Computed values

| Crystal | Space group | Theory | Theoretical band gap in one spin channel [eV] |
|---|---|---|---|
| Th3NbN6 | Cmc21 | HSE06 | 3.61 |
| Cu2MnGaS4 | I-42m | HSE06 | 2.92 |